Simulation summary

1. H3O⁺-assisted aqueous hydrolysis of the In-O bond in the In silicate cluster In(OH)2(H2O)-OSi(OH)3, 3 further explicit waters, etchant at 1 mol/L, hydrolysis: ωB97M-V/SMD//B3LYP-D4 (remark: this method missed its lab check; includes the metal's uptake of water; the metal may hold too few waters; forms with a further bridge, which can be much lower, were left out) electronic energy ΔE of the product complex referenced to the free reactants -122.8 kJ mol⁻¹